Mo (space group Im-3m), randomly placed Ge atoms on Mo sites, 6.0 per 100 lattice sites by LDA on PBEsol geometries → DOS at E_F 0.58 states/(eV atom)
trigonal Al3 Ni2 (space group P3̄m1), V solute, rich limits from the elemental reference phases or the onset of spontaneous vacancy formation, neglecting secondary compound phases by r²SCAN (remark: this method missed its lab check; this route is in doubt) → equilibrium activation energy Q for diffusion via Ni vacancies in the Ni-rich limit, measured from its lowest-energy site 6.11 eV, activation energy for Al-vacancy-mediated diffusion at equilibrium under Ni-rich conditions, referenced to the most stable site 2.83 eV, activation energy for Ni-vacancy-mediated diffusion at equilibrium under Al-rich conditions, referenced to the most stable site 2.34 eV, equilibrium activation energy Q for diffusion via Al vacancies in the Al-rich limit, measured from its lowest-energy site 4.38 eV
reactant complex of the gas-phase oxidative addition Rh(C2H4)(acac) + CH3OH → RhH(C2H4)(CH3O)(acac), singlet; acac: acetylacetonate by r²SCAN-D4//ωB97X-D3(BJ) (remark: not checked against measurements) → enthalpy relative to the separated reactants at 298 K -107.3 kJ mol⁻¹
alpha-quartz SiO₂, Sn substitutional on Si adjacent to interstitial Na (Sn_Si–Naᵢ), charge +1, atom: O with 1 Si at 1.63 Å, 1 Sn at 1.94 Å and 1 Na at 2.36 Å, 1.9 Å from the defect by r²SCAN ΔSCF (remark: such values missed their lab check) → change in oxygen 1s binding energy from its perfect-crystal value 0.61 eV, initial-state contribution to the O 1s core-level shift relative to the perfect crystal 1.22 eV, screening contribution to the O 1s binding-energy shift with respect to the pristine crystal -0.61 eV
amorphous mixed oxide of indium, gallium and zinc in the atomic proportions 1:2:1, O atom (bonded to 1 In, 1 Ga and 1 Zn; 3.92 Å from the defect) at an O vacancy with one H 3.9 Å away (charge -1; as H on metal; the missing O was bonded to 1 In and 2 Ga; the metals nearest to the vacant site are In at 1.4 Å, Ga at 1.7 Å, Zn at 2.2 Å, Ga at 2.8 Å and Zn at 3.6 Å) by HSE06 on r²SCAN geometries (remark: such values missed their lab check; a learned potential made the glass; metals trap two of the electrons, and in HSE06 such forms are almost never as stable as charge +1; the sign means little, as η is near 1) → oxygen-17 quadrupolar coupling C_Q -3.38 MHz
pristine (0001) facet of Re, ordered monolayer of the thiol C8H18S (R-SH → RS* + ½ H2, R = octyl) by r²SCAN+rVV10 on rev-vdW-DF2 geometries (remark: this kind of calculation missed its lab check) → surface coverage that minimizes the energy per molecule (out of 3.81, 4.36 and 5.08) 3.81 molecules/nm²
hydroxylated α-Al₂O₃(0001) surface bearing 15.3 bridging OH per nm², reaction O-H* + SiI4 → O-SiI3* + HI (first ligand exchange), cell area 1.37 nm² by transition-state theory on rev-vdW-DF2//r²SCAN+rVV10 (remark: r2SCAN+rVV10 missed its lab check on barriers) → decadic logarithm of the rate of passage over the barrier (s⁻¹ per empty site) starting from gas at 1 Torr and 100 °C -8.3, decadic logarithm of the rate of passage over the barrier (s⁻¹ per empty site) starting from gas at 1 Torr and 200 °C -6.5, decadic logarithm of the rate of passage over the barrier (s⁻¹ per empty site) starting from gas at 1 Torr and 300 °C -5.3, decadic logarithm of the rate of passage over the barrier (s⁻¹ per empty site) starting from gas at 1 Torr and 400 °C -4.4, log10(k_f/s⁻¹) at 100 °C starting from the adsorbed pre-reaction complex -3.0, log10(k_f/s⁻¹) at 200 °C starting from the adsorbed pre-reaction complex 0.4
Al(CH3CH(CH2)CH3)3 adsorbed on Al-terminated θ-CuAl2(001) precovered with 5.5 I per nm², supercell area of 1.83 nm² by rev-vdW-DF2 (remark: this method missed its lab check on clean surfaces; it may split as it lands; the search may have missed a lower arrangement of the layer) → adsorption energy, with more negative values meaning stronger binding -0.83 eV
tetragonal Hf1 O4 Si1 (space group I4₁/amd), N substitutional on O adjacent to an Y substitutional on Hf (N_O–Y_Hf), lowest-energy structure taken separately for each charge by r²SCAN (remark: the pair may not be bound; not checked against measurements) → relaxation volume for q = -2, E_F at the VBM 13.1 Å^3, charge-state -2 relaxation volume, Fermi level pinned to the conduction band edge 5.2 Å^3, change in formation energy per unit tensile biaxial strain in the (001) plane for charge state -2 with the Fermi level at the valence band maximum -226 meV/%, strain sensitivity of the defect formation energy under [100] uniaxial tensile stress, signed minimum over orientations (q = -2, Fermi level at VBM) -113 meV/%, strain coefficient of the formation energy (tension positive) for uniaxial loading along [100] with free lateral relaxation, most positive over orientations, charge -2, Fermi level at E_V -102 meV/%
bare (100) face of MgO, C atom (in a molecule with no bond to the surface; bonded to 3 H and C; one of 2 alike) of intact adsorbed Ru(EtCp)2, adsorption density 0.71 nm⁻² by r²SCAN+rVV10 → minimum C–H bond length 1.09 Å, longest C–H bond length 1.10 Å, r(C-C) 1.52 Å, vertical distance above the highest heavy atom of the adsorbate-free surface 3.1 Å
second intermediate in the aqueous cleavage of the Ge-Ge bond of Ge(OH)3-GeH3 (a cluster model of germanium) by F⁻ with NH4⁺, 3 further explicit waters, etchant at 1 mol/L, its parts already together, associative path; at this point: with the bond broken and a new group on the center by ωB97M-V/SMD//B3LYP-D4 → IAO net charge q(Ge) of the central atom 1.83 e, net atomic charge of the leaving Ge from IAO population analysis -0.34 e, bond order (Wiberg) of the new Ge–F linkage 0.63
In1 N1, Mo substitutional on In (Mo_In), q = +3 by r²SCAN → on-site IFC of Mo (softest axis) 37.0 eV/Å², on-site force constant of Mo along the intermediate principal axis 37.9 eV/Å², largest eigenvalue of the on-site force-constant matrix of Mo 37.9 eV/Å²
amorphous Ga-Zn oxide (Ga:Zn = 1:5), Zn atom (bonded to 4 O; 3.64 Å from the defect) at interstitial H (charge +1; as a hydroxyl; nearest metals Zn at 2.3 Å, Zn at 2.5 Å, Zn at 2.5 Å, Zn at 2.6 Å and Zn at 2.7 Å) by r²SCAN (remark: not checked against measurements; a learned potential made the glass; without the cell's charged background, about 0.2 eV higher per unit of positive charge; with the core hole its sign may differ) → initial-state Zn 1s core-level shift (CLS) from the mean Zn binding energy in the defect-free film -0.33 eV, ΔE_B(Zn 1s, initial state) with respect to the same site in the defect-free cell 0.00 eV
N on O's site near the interface of amorphous Al2O3 on amorphous InGaZn4O7, 0.3 Å into the amorphous Al2O3 from interface 1, at a site bonded to 1 Al + 1 Ga + 2 Zn, Fermi level at the VBM of amorphous InGaZn4O7, against N2 molecules and O2 molecules by HSE06 (remark: one site in one model; includes a wider rearrangement of the stack; not converged with the cell's size; an unsure charge correction; not checked against measurements) → E^f (q = +5) -0.75 eV
activated complex in the gas-phase protolytic reaction between RhCl₃ and H₂O₂ that yields Rh(OOH)Cl₂ and HCl, via the spin-singlet route by ωB97X-D3(BJ) → breaking Rh–Cl bond length 2.40 Å, MBO(Rh–Cl) for the breaking bond 0.62, breaking H–O bond length 1.24 Å, MBO(H–O) for the breaking bond 0.43, forming Rh–O bond length 1.93 Å, MBO of the forming Rh–O bond 0.95
(001)-oriented monoclinic HfO₂ after surface hydroxylation (7.6 × 10¹⁴ OH/cm² in bridging sites), S atom (bonded to 2 H, and to Hf of the surface; donating 2 H bonds to O) of intact adsorbed H2S, adsorption density 0.95 nm⁻² by r²SCAN ΔSCF on r²SCAN+rVV10 geometries (remark: not checked against measurements) → shift in S 2p3/2 core ionisation energy relative to sulfur attached to 2 H in H₂S gas -1.38 eV, ΔBE_initial(S 2p3/2) vs. S bonded to 2 H in H₂S(g) 0.53 eV, screening contribution to the S 2p3/2 binding energy shift with respect to S bound to 2 H atoms in gaseous H₂S -1.91 eV
AlN(0001), with NH2 on three in four of the top Al atoms and NH3 on the rest, recoil ejection of Al(NH2) from the surface, kick along the outward normal to the group Al(NH2) as a whole, which has 3 Al-N bonds to the surface and whose Al lies 2.42 Å below the highest atom, 1.00 nm² cell at 0 K, one trajectory after a recoil of 13.92 eV, the departing fragment being the kicked atoms with any ligands that hung on them, less any that have broken away by r²SCAN molecular dynamics (remark: may be off, as the trajectory didn't conserve energy well) → backward pull on the departing fragment at 104.88 fs 0.25 eV/Å, backward pull on the departing fragment at 158.88 fs -1.61 eV/Å, backward pull on the departing fragment at 205.38 fs -1.65 eV/Å, backward pull on the departing fragment at 238.38 fs 1.49 eV/Å, backward pull on the departing fragment at 278.69 fs 1.43 eV/Å, backward pull on the departing fragment at 327.78 fs 1.39 eV/Å
gaseous La(SiMe3)Cl2, name: dichloro(trimethylsilyl)lanthanum by binary-encounter-Bethe (BEB) theory on G0W0 levels//ωB97X-D3(BJ) (remark: not checked against measurements) → peak electron-impact TICS 26.5 Å², electron kinetic energy at the ionisation cross-section peak (E_peak) 65 eV
perovskite BaTiO3 with 1 Ga for Ti and 1 Ta for Ti in 8 formula units, lowest arrangement found, stress-free, space group Cm, pseudocubic axes a ≤ b ≤ c by LDA (remark: not checked against measurements; the cell is polar, so this may be a frozen ferroelectric's response; includes local shifts around the defects) → ionic polarization calculated from formal charges 11.6 μC/cm²
the reaction HCl* → Cl* + H* on Al-terminated Al3Ta(110) precovered with 8.6 Cl per nm², 1.4 nm² cell by RPBE//rev-vdW-DF2 (remark: the layer has a lower arrangement that the search missed; the surface itself rearranges; may include a further rebuilding of the surface) → apparent activation barrier, referenced to the gas-phase reactant 1.23 eV, transition-state energy relative to that on the clean surface, both referenced to the gas phase 1.03 eV
the reaction Ir(MeCp)(cod)* → Ir(cyclo[CCH2CH2CHCHCH2CH2CH])(MeCp)* + H* on Ir(111) precovered with 5.6 CO per nm², 1.61 nm² cell, cod: 1,5-cyclooctadiene by optB88-vdW//rev-vdW-DF2 (remark: the same calculation in rev-vdW-DF2 missed its lab check on clean surfaces' barriers; any barrier to entering the layer is left out) → apparent activation barrier, referenced to the gas-phase reactant -0.59 eV
amorphous mixed oxide of indium, gallium and zinc in the atomic proportions 1:1:2, O atom (bonded to 2 In and 2 Zn; 2.74 Å from the defect) at an O vacancy holding one H (charge -1; as H on metal; the missing O was bonded to 1 In, 1 Ga and 2 Zn; nearest metals In at 1.6 Å, Ga at 1.6 Å, Zn at 2.5 Å, Ga at 2.9 Å and Zn at 2.9 Å) by HSE06 on r²SCAN geometries (remark: such values missed their lab check; a learned potential made the glass; metals trap two of the electrons, and in HSE06 such forms are almost never as stable as charge +1) → oxygen-17 quadrupolar coupling C_Q 1.58 MHz
clean (110) facet of RuO₂, ordered monolayer of the phosphonic acid C12H27O3P (R-PO(OH)2 → RPO3H* + H*, R = dodecyl, H* on a surface anion) by r²SCAN+rVV10 on rev-vdW-DF2 geometries (remark: not checked against measurements; r2SCAN+rVV10's magnetism here may be an artefact; a small difference, which magnifies errors; at one density or more, not every molecule is bonded to the surface; at one density or more, protons moved, so the layer isn't quite the equation's product; at one density or more, without spin, though the layer may be magnetic; at one density or more, a proton has passed between the heads, so the equation gives their average form) → differential reaction energy per molecule from 3.40 to 5.10 molecules/nm² (negative = favorable) -2.2 eV
cubic B1 N1 (space group F4̄3m), interstitial P diffusion, path: the lowest for long-range travel, charge +1 by r²SCAN (remark: a rival form or path lies close; a doubtful electronic state; not checked against measurements) → lowest eigenvalue of the saddle-point elastic dipole tensor relative to the orientation-averaged ground state (positive for lattice expansion) -16.6 eV, intermediate principal component of the activation elastic dipole, saddle point minus orientation-averaged ground state (positive if it expands the crystal) 8.2 eV, largest principal value of the saddle-point elastic dipole tensor relative to the orientationally averaged ground-state dipole tensor (positive for lattice expansion) 19.7 eV